HgGeS [Pmmn] | r²SCAN+rVV10 | net magnetic moment 0.00 μB per atom
GaCu$_{3}$Tl$_{2}$Se$_{4}$ [C222] | r2SCAN | electronic permittivity by r2SCAN 11.55